crystal, case, method, remark, result
Ru monomer on Cu(111) with a quarter of the first-layer atoms replaced by Bi, -, r²SCAN+rVV10 in VASP, "not checked against measurements; the adatom is metastable, as it's lower once it enters or rearranges the surface; functionals disagree on its spin; the added element's arrangement is assumed", hopping diffusion barrier in the easiest direction 0.593 eV
wurtzite CoO(0001) with 5.7 bridging OH per nm² (a model of native cobalt oxide), "reaction H2 → H* + H*, 1.40 nm² cell", r²SCAN+rVV10, -, H-O distance at the transition state (a bond that the reaction forms) 1.72 Å; H-Co distance at the transition state (a bond that the reaction forms) 1.80 Å; H-H distance at the transition state (a bond that the reaction breaks) 0.82 Å; lower bound on the transition state's imaginary frequency 48 cm-1
bare Ru(0001), "reaction Ru(chd)(CO)3 → Ru(chd)(CO)3* (between the inhibitors; Ru(chd)(CO)3 = tricarbonyl(1,3-cyclohexadiene)ruthenium) at a full inhibitor layer of butanal (bound by butanal → C4H7O* + ½ H2; 3.8 per nm²), less one molecule per cell,, 1.57 nm² cell", rev-vdW-DF2//r²SCAN+rVV10, "not checked against measurements; the inhibitors move aside, over an unknown barrier; the top may be a constrained point on the way into the layer", transition-state energy (relative to the separated reactants) 0.19 eV; activation barrier (from the adsorbed state) 0.68 eV
"clean Si(001)-2×1, with one P atom just under the site", "reaction SiH3CH3(g) → SiH2CH3* + H* (dissociative adsorption) at the two atoms of one dimer (bare Si and bare Si), 2.36 nm² cell", transition-state theory on RPBE//r²SCAN+rVV10, r2SCAN+rVV10 missed its lab check on barriers, "log10 of the rate of crossing the barrier in s⁻¹ (from the gas at 1 Torr, per free site, 400 °C) -1.6; log10 of the rate of crossing the barrier in s⁻¹ (from the gas at 1 Torr, per free site, 600 °C) -0.8; log10 of the rate of crossing the barrier in s⁻¹ (from the gas at 1 Torr, per free site, 800 °C) -0.3; log10 of the rate of crossing the barrier in s⁻¹ (from the gas at 1 Torr, per free site, 1000 °C) 0.1"
"tetragonal HfO2 in P42/nmc with Sc at 6.25% of the cation sites, compensating O vacancies at 1.56% and non-compensating O vacancies at 1.56% of the O sites", "stress-free, one quasi-random Hf30Sc2O62 cell", r2SCAN, "not checked against measurements; the tetragonal cell is distorted, and is tetragonal only on average", mean optical permittivity 4.83
amorphous In-Ga-Zn-O (In:Ga:Zn = 3:2:1), "Zn atom (bonded to 5 O; 2.26 Å from the defect) at interstitial H (charge -1; as a hydroxyl; nearest metals Zn at 2.3 Å, In at 2.5 Å, Ga at 2.6 Å, In at 2.8 Å and In at 3.4 Å)", r2SCAN, "such values missed their lab check; a learned potential made the glass; it may ionize in a larger cell; metals trap two of the electrons, and in HSE06 such forms are almost never as stable as charge +1", quadrupole coupling C_Q of ⁶⁷Zn -15.4 MHz; field-gradient asymmetry η 0.56
"hydroxylated α-cristobalite SiO2(101) (single silanols, 4.9 OH/nm²)", "surface O atom (bonded to Si, and to Hf of the adsorbate; 0.3 Å below the adsorbate-free surface's top heavy atom) beside the adsorbed product of the step O-Hf(NEt2)3* → O-HfH(NEt2)2* + EtN=CHMe (earlier: Hf(NEt2)4 binds at O-H and loses NEt2 as HNEt2), coverage 0.61 per nm²", r²SCAN+rVV10, the product may have lower forms, bond length O-Si 1.59 Å; bond length O-Hf (to the adsorbate) 1.96 Å
a-InGaZnO4 surface with an areal OH density of 6.9 × 10¹⁴ cm⁻², "reaction O-InMe(dmp)* + H2O → O-In(OH)(dmp)* + CH4 (co-reactant's ligand exchange; following O-H* + InMe2(dmp) → O-InMe(dmp)* + CH4; the grafted In is bonded to two O of the surface; dmp = 3-dimethylaminopropyl), 1.16 nm² cell", HSE06-D3(BJ)//r²SCAN+rVV10, not checked against measurements; one patch of a glass that a learned potential made, "adsorption energy before reaction (negative if bound) -0.79 eV; reaction energy (from the separated reactants to the separated products) -0.58 eV; reaction energy (from the separated reactants to the separated products, at the best site found) -1.05 eV; reaction energy (from the separated reactants to the adsorbed products, before desorption) -0.77 eV; desorption energy of the gaseous product 0.19 eV"